Computed values

When the aqueous oxidation of the Si-H bond of Si-H on the dimer of a nine-atom cage cut from Si(100) and capped with H (a cluster model of silicon) by H2SO5 (3 additional explicit water molecules, 1 M preassociated etchant, single-step oxidation) is calculated with ωB97M-V/SMD//B3LYP-D4 (remark: this method missed its lab check), the Gibbs energy change ΔG for forming the prereaction complex from the separated reactants at 25 °C is 26.2 kJ/mol and the ΔG of the product complex vs. separated reactants (25 °C) is -393.7 kJ/mol.